Computed values

freestanding HfO₂ membrane with (100) faces and 6 cation layers, derived from the polar oIII polymorph (Pca2_1), P ∥ c, bare 1×2 slab cell, 1 Ta-for-Hf and 1 N-for-O substitutions per 51 Å², dopants in the cation layer just below the surface / PBEsol on r2SCAN+rVV10 geometries (remark: not checked against measurements; the doped film is only metastable) / Ta incorporation energy (source: monoclinic TaON, sink: monoclinic HfO₂) 0.393 eV per Ta / dopant-induced shift in the vacuum-level step ΔE_vac (dopant side minus far side) -0.12 eV
a free-standing (101) film of 6 cation layers cut from tetragonal (P42/nmc) Hf0.5Zr0.5O2, indexed on a 3.6 × 3.6 × 5.2 Å cell, Hf and Zr in alternate planes, bare, doped with 1 Ta for Hf and 1 N for O per 45 Å² cell, dopants in the second cation layer / r2SCAN on r2SCAN+rVV10 geometries (remark: not checked against measurements; the doped film is only metastable) / Ta incorporation energy (source: monoclinic TaON, sink: monoclinic HfO₂) 0.152 eV per Ta / dopant-induced shift in the vacuum-level step ΔE_vac (dopant side minus far side) -1.11 eV
unsupported (110) slab of rutile TiO₂ (space group P42/mnm) containing 6 cation layers, 2×1 cell, bare, Ta–N codoped (1 Ta for Ti, 1 N for O) per 38 Å² cell, dopants in the outermost cation layer / PBEsol on r2SCAN+rVV10 geometries (remark: not checked against measurements) / solution energy (taking up monoclinic TaON and giving off rutile TiO2) 0.335 eV per Ta / dopant-induced shift in the vacuum-level step ΔE_vac (dopant side minus far side) -0.24 eV
free-standing ZrO₂ slab (parent phase: tetragonal P42/nmc, orientation: (101), cation layers: 6), unpassivated, 1 substitutional Ta on Zr and 1 N on O per 45 Å² cell in cation layer 2 from the surface, orientation indexed to a = 3.6 Å, b = 3.6 Å, c = 5.2 Å / one-shot HSE06 on r2SCAN+rVV10 orbitals and geometries (remark: not checked against measurements) / Ta incorporation energy (source: monoclinic TaON, sink: monoclinic ZrO₂) 0.360 eV per Ta